| Formula | System | Functional | Remark | ½ΔP on switching, c-axis component [μC cm⁻²] |
|---|---|---|---|---|
| wurtzite ZnO with Y on 12.5% of the cation sites and compensating vacancies on 6.25% of the cation sites | stress-free, one quasi-random Zn39Y6O48 cell, uniform polarization reversal through the layered hexagonal structure | LDA | includes an atom's hop to another site | 90.4 |